First-principles data

Cr2 W1 (space group I4/mmm, #139), (001) surface, 8.8 Å thin film by SCAN+rVV10 → E_vac − EF 4.2 eV
Se6 Sn1 Ta1 Ti1 (space group P3m1, #156), As_Se (site 6 of 6), 1/24 substitution by rVV10 → density of states within about 0.4 eV of the Fermi energy 0.400 states/eV per atom
Ti4NbMo3C4 (space group R3m), neutral Ti-on-Mo antisite, 24-atom cell by DFT (r2SCAN) → average outward displacement of the defect's nearest neighbors -0.007 Å, maximum host-atom displacement Δr_max 0.036 Å
L12 Ni3Ge (space group Pm-3m) by DFT (r2SCAN) → density of states within about 0.4 eV of the Fermi energy 0.656 states/eV per atom